Formula; Method; Remark; Rate per path of hopping in the easiest direction (25 °C) [s⁻¹]; Rate per path of hopping in the easiest direction (100 °C) [s⁻¹]; Rate per path of hopping in the easiest direction (250 °C) [s⁻¹]; Rate per path of hopping in the easiest direction (400 °C) [s⁻¹]
single Mo adatom on Cu(111) with Au in a quarter of its top layer; transition-state theory on r2SCAN+rVV10; "not checked against measurements; the added element's arrangement is assumed"; 1.9e+09; 7.6e+09; 3.6e+10; 8.6e+10